Simulation summary

Within r2SCAN+rVV10, Co5La12Pt (space group #12) is found to have a mean Bader atomic volume of lanthanum of 32.5 Å3, a mean Bader atomic volume of cobalt of 25.1 Å3 and a mean Bader atomic volume of platinum of 34.1 Å3.
troilite (FeS) (space group P-62c) was studied in r²SCAN, where its mean Bader atomic volume of iron equals 10.3 Å3 and its mean Bader atomic volume of sulfur equals 19.8 Å3.
ordered Sr3In0.5Al0.5 (space group #139) was studied in r²SCAN, where its mean Bader atomic volume of strontium equals 39.3 Å3, its mean Bader atomic volume of indium equals 59.1 Å3 and its mean Bader atomic volume of aluminum equals 57.0 Å3.
InTiZr3 (space group #63) was studied in r²SCAN, where its mean Bader atomic volume of zirconium equals 21.1 Å3, its mean Bader atomic volume of titanium equals 16.8 Å3 and its mean Bader atomic volume of indium equals 28.2 Å3.